Crystal & Case & Method & Remark & Result \\
\hline
Cu(C2H5)* dissociating to Cu(C2H4)* + H* on Al/Cu-terminated η2-CuAl(001) (b < c < a) & - & rev-vdW-DF2 & this method missed its lab check; the barrier may be too low, as DFT didn't follow the whole path & activation barrier relative to the adsorbed reactant 0.97 eV \\
cleavage of hydrogen from surface-bound SiH2F2, with SiHF2 and H both staying adsorbed, on Mo5Si3(110) terminated by silicon & - & RPBE//rev-vdW-DF2 & the barrier may be too low, as DFT didn't follow the whole path; it probably has a faster way to split & activation barrier relative to the adsorbed reactant 0.02 eV; apparent activation barrier, referenced to the gas-phase reactant -0.54 eV \\
the reaction Al(C2H5)F2* → AlF2* + C2H5* on Al/Ru-terminated RuAl(110) & - & RPBE//rev-vdW-DF2 & - & activation barrier relative to the adsorbed reactant 0.00 eV; apparent activation barrier, referenced to the gas-phase reactant -0.69 eV \\
the reaction Rh(CH2CHCH)(CO)2* → Rh(CO)2* + CH2CHCH* on Rh(100) & - & optB88-vdW//rev-vdW-DF2 & the same calculation in rev-vdW-DF2 missed its lab check & activation barrier relative to the adsorbed reactant 0.20 eV \\
surface reaction HCHO(a) → HCO(a) + H(a) on the Si termination of HfSi(210) (unit cell axes b < c < a) & - & RPBE//rev-vdW-DF2 & - & activation barrier relative to the adsorbed reactant 0.85 eV; apparent activation barrier, referenced to the gas-phase reactant -0.35 eV \\
the reaction Al(N(CH3)2)2(Cp)* → Al(N(CH3)2)(Cp)* + N(CH3)2* on Al-terminated D023-ZrAl3(110) & - & optB88-vdW//rev-vdW-DF2 & the same calculation in rev-vdW-DF2 missed its lab check & activation barrier relative to the adsorbed reactant 0.48 eV; apparent activation barrier, referenced to the gas-phase reactant -2.59 eV \\
*Mo(NH3)(CO)4 → *Mo(CO)4 + *NH3 on β-Mo2N(001) (Mo/N-terminated) & - & rev-vdW-DF2 & this method missed its lab check; only an estimate, as no saddle converged & activation barrier relative to the adsorbed reactant 0.58 eV \\
N(CH3)2 elimination from Mo((CH3)3CN)2(N(CH3)2)2* to Mo((CH3)3CN)2(N(CH3)2)* + N(CH3)2* on Mo(321) with a CO precoverage of 5.4 per nm² & surface cell area 1.67 nm² & rev-vdW-DF2 & this method missed its lab check on clean surfaces' barriers; the barrier may be far too high, as the path may not begin at the reactant's lowest pose & activation barrier relative to the adsorbed reactant 0.56 eV; apparent activation barrier, referenced to the gas-phase reactant -2.73 eV; transition-state destabilization relative to the clean surface, both energies referenced to the gas (positive = less stable) 1.70 eV \\
reaction Ni(tmeda)Cl2* → Ni(CH3N(CH3)CH2CHN(CH3)CH3)Cl2* + H* on Al/Ni-terminated NiAl(110) precovered with 3.0 CH3CH(CH2)CH3 per nm² & 1.64 nm² cell, tmeda: tetramethylethylenediamine & rev-vdW-DF2 & this method missed its lab check on clean surfaces' barriers; the layer rearranges into a higher form than its reference, and a lower one may exist & activation barrier relative to the adsorbed reactant 2.48 eV; apparent activation barrier, referenced to the gas-phase reactant 1.24 eV; transition-state destabilization relative to the clean surface, both energies referenced to the gas (positive = less stable) 0.69 eV \\
Ir(cyclo[C(CH2CH2)CHCHCHCH])(chd)* → Ir(chd)* + cyclo[C(CH2CH2)CHCHCHCH]* on Ir(100) & chd: 1,3-cyclohexadiene & rev-vdW-DF2 & this method missed its lab check; an adsorbate's ring lies on the surface, and has nearly left its metal & activation barrier relative to the adsorbed reactant 0.79 eV \\
reaction cyclo[CH(SiI)CHCHCHCH]* → cyclo[CH(Si)CHCHCHCH]* + I* on Si/Ti-terminated C54-TiSi2(131) (axes a < b < c) & - & optB88-vdW//rev-vdW-DF2 & the same calculation in rev-vdW-DF2 missed its lab check & activation barrier relative to the adsorbed reactant 0.31 eV \\
H loss from SiH2I2* to give SiHI2* and H* on the Si-terminated (111) facet of CoSi2 already carrying 9.0 Cl adatoms per nm² & surface cell area 1.12 nm² & optB88-vdW//rev-vdW-DF2 & the same calculation in rev-vdW-DF2 missed its lab check on clean surfaces' barriers; the surface itself rearranges; the layer rearranges into a higher form than its reference, and a lower one may exist; may include a further rebuilding of the surface & activation barrier relative to the adsorbed reactant 2.00 eV; reverse activation barrier from the separately adsorbed products 0.55 eV; apparent activation barrier, referenced to the gas-phase reactant 1.47 eV \\
reaction Ni(iPr-amd)2* → Ni(iPr-amd)* + iPr-amd* on Al-terminated Ni2Al3(10-11) & iPr-amd: N,N'-diisopropylacetamidinate & rev-vdW-DF2 & this method missed its lab check & activation barrier relative to the adsorbed reactant 0.58 eV; apparent activation barrier, referenced to the gas-phase reactant -4.61 eV \\
CH3CH2OH* → CH3CHOH* + H* on Ru(0001) with 3.1 Me-amd per nm² & 1.59 nm² cell, Me-amd: N,N'-dimethylacetamidinate & r2SCAN+rVV10//rev-vdW-DF2 & the same calculation in rev-vdW-DF2 missed its lab check on clean surfaces' barriers & activation barrier relative to the adsorbed reactant 1.00 eV; reverse activation barrier from the separately adsorbed products 0.77 eV; apparent activation barrier, referenced to the gas-phase reactant 0.41 eV \\
H loss from SiH3Cl* to give SiH2Cl* and H* on the Si-terminated (110) facet of Mo3Si already carrying 5.9 I adatoms per nm² & surface cell area 1.35 nm² & optB88-vdW//rev-vdW-DF2 & the same calculation in rev-vdW-DF2 missed its lab check on clean surfaces' barriers; the layer rearranges into a higher form than its reference, and a lower one may exist; getting through the layer probably has a higher barrier & activation barrier relative to the adsorbed reactant 0.93 eV; reverse activation barrier from the separately adsorbed products 0.17 eV; apparent activation barrier, referenced to the gas-phase reactant 0.63 eV \\
Si3H8(ads) → SiH3SiHSiH3(ads) + H(ads) on RhSi(011) (MnP structure, b < a < c), Si termination, Si precoverage 12.6 nm⁻² & surface cell area 1.58 nm² & RPBE//rev-vdW-DF2 & the search may have missed a lower arrangement of the layer; the reactant is unbound in this method, so this means little & activation barrier relative to the adsorbed reactant 0.30 eV \\